PtPd2Ru in No. 99 | r²SCAN | Bader partial charge averaged over Ru sites 0.34 e | Bader partial charge averaged over Pd sites -0.05 e | Bader partial charge averaged over Pt sites -0.23 e
NiFeCaP2 in No. 119 | r²SCAN | plasma energy 1.95 eV | vF,rms 2.54 ×10⁵ m/s | ρ0 × λ 36.0 ×10⁻¹⁶ Ω m² | minimum plasma frequency 1.92 eV | largest intraband plasma frequency 2.02 eV | best-axis ρλ 35.7 ×10⁻¹⁶ Ω m²